formula  symmetry  theory  Rashba coefficient of the conduction edge in HSE06 [eV Å]  share of the conduction edge's spins on one axis in HSE06 [%]  overall share of the conduction edge's spins on one axis in HSE06 [%]  valley splitting of the valence edge in HSE06 [meV]  excess of the least direct gap over the band gap with spin-orbit coupling in HSE06 [eV]
monoclinic ordered AgTe0.5S1.5  Cc  HSE06 with spin-orbit coupling  0.35  96  96  0.000  0.00
orthorhombic PdK2I2Br4  Imm2  HSE06 with spin-orbit coupling  0.16  96  60  0.000  0.19